DFT results

| Compound | System | Functional | Remark | Result |
|---|---|---|---|---|
| amorphous InGaZnO₄ with a low mass density of 5.24 g cm⁻³ | O atom (bonded to 3 In and 1 Zn at 2.11 to 2.29 Å), defect-free, melt-quenched sample 7 | DFT (r2SCAN) | such values missed their lab check; a learned potential made the glass; the sign means little, as η is near 1 | ¹⁷O quadrupole coupling constant (C_Q) 3.10 MHz; EFG asymmetry parameter η 0.97 |
| amorphous In-Ga oxide (In:Ga = 3:1) | O atom (bonded to 3 In at 2.05 to 2.13 Å), defect-free, quenched sample 2 | DFT (r2SCAN) | such values missed their lab check; a learned potential made the glass | ¹⁷O quadrupole coupling constant (C_Q) 2.26 MHz; EFG asymmetry parameter η 0.32 |
| a-GaZnO (Ga:Zn = 1:1) | O atom (neighbours Ga at 1.83 Å (which has 4 O), Ga at 1.91 Å (3 O), Zn at 1.95 Å (4 O); 2.62 Å from the defect) at interstitial H (charge -1; as H on metal; nearest metals Ga at 1.6 Å, Zn at 2.4 Å, Ga at 3.0 Å, Ga at 3.2 Å and Zn at 3.3 Å) | HSE06 on r2SCAN geometries | such values missed their lab check; a learned potential made the glass; usually not the lowest form at this charge | ¹⁷O quadrupole coupling constant (C_Q) -4.64 MHz; EFG asymmetry parameter η 0.86 |
| amorphous In-Ga-Zn oxide (In:Ga:Zn = 1:3:2) | O atom (bonded to 1 In and 2 Ga; 3.37 Å from the defect) at an O vacancy holding one H (charge -1; as H on metal; the missing O was bonded to 2 In and 1 Ga; nearest metals Ga at 1.8 Å, In at 1.8 Å, In at 2.0 Å, Ga at 3.2 Å and Ga at 3.2 Å) | DFT (r2SCAN) | such values missed their lab check; a learned potential made the glass; it may ionize in a larger cell; metals trap two of the electrons, and in HSE06 such forms are almost never as stable as charge +1 | ¹⁷O quadrupole coupling constant (C_Q) 4.41 MHz; EFG asymmetry parameter η 0.60 |
| non-crystalline In₂O₃ | O atom (bonded to 3 In at 2.06 to 2.08 Å), defect-free, melt-quenched sample 2 | LAK on r2SCAN geometries | such values missed their lab check; a learned potential made the glass | ¹⁷O quadrupole coupling constant (C_Q) 4.55 MHz |
| amorphous InGaZnO_x (In/Ga/Zn molar ratio 2/2/1) | O atom (bonded to 3 In and 1 Ga; 3.73 Å from the defect) at interstitial H (charge -1; as H on metal; nearest metals In at 1.9 Å, In at 2.0 Å, Ga at 2.8 Å, Ga at 3.0 Å and In at 3.3 Å) | HSE06 on r2SCAN geometries | such values missed their lab check; a learned potential made the glass; usually not the lowest form at this charge | ¹⁷O quadrupole coupling constant (C_Q) 3.96 MHz |
| amorphous InGaZnO_x (In/Ga/Zn molar ratio 2/1/3) | O atom (bonded to 2 In, 1 Ga and 1 Zn at 1.86 to 2.35 Å), defect-free, melt-quenched sample 1 | HSE06 on r2SCAN geometries | such values missed their lab check; a learned potential made the glass | ¹⁷O quadrupole coupling constant (C_Q) -3.46 MHz |
| a-InZnO (In:Zn = 1:3) | O atom (bonded to 1 In and 3 Zn; 2.92 Å from the defect) at interstitial H (charge -1; as H on metal; nearest metals Zn at 1.7 Å, Zn at 1.7 Å, Zn at 2.9 Å, In at 2.9 Å and Zn at 3.1 Å) | LAK on r2SCAN geometries | such values missed their lab check; a learned potential made the glass; usually not the lowest form at this charge | ¹⁷O quadrupole coupling constant (C_Q) 1.97 MHz |
| a-InGaO (In:Ga = 1:1) | O atom (bonded to 2 In and 1 Ga; 3.12 Å from the defect) at interstitial H (charge -1; as H on metal; nearest metals Ga at 1.6 Å, Ga at 2.0 Å, Ga at 2.8 Å, In at 3.2 Å and In at 3.2 Å) | LAK on r2SCAN geometries | such values missed their lab check; a learned potential made the glass; usually not the lowest form at this charge | ¹⁷O quadrupole coupling constant (C_Q) 5.62 MHz |